First-principles data

- YScAl<sub>2</sub>O<sub>6</sub> in R32, rhombohedral: PBE (remark: doubtful: the cell and its end members may not have kept one structure) energy of mixing from YAlO3 and ScAlO3 in the R-3c structure 13.59 meV/atom